MgZnAl (P-62m)
functional: r2SCAN meta-GGA
remark: metallic, and in good metals electrons carry most of the heat
electronic thermal conductivity κe at 300 K estimated using the Wiedemann-Franz law: 90 W/mK
Pugh's ratio B/G: 2.22
speed of longitudinal sound waves: 5.44 km s⁻¹
transverse sound velocity: 2.88 km s⁻¹
Debye sound velocity vD: 3.22 km s⁻¹
Debye temperature θD: 369 K
minimum lattice contribution to the thermal conductivity: 0.92 W/mK

LiCu3HfS4 (P-43m)
functional: HSE06 hybrid DFT
calculated direct band gap: 3.26 eV
calculated band gap including spin-orbit coupling: 3.13 eV
calculated Eg^dir (with SOC): 3.21 eV

Cs3KCd2F9 (P-3m1)
functional: r2SCAN meta-GGA
mean Bader basin volume V_Bader of Cs: 34.1 Å³
mean Bader basin volume V_Bader of K: 17.2 Å³
mean Bader basin volume V_Bader of Cd: 13.3 Å³
mean Bader basin volume V_Bader of F: 15.8 Å³

BaAgAu4 (F-43m)
functional: r2SCAN meta-GGA
V/N: 21.6 Å³ per atom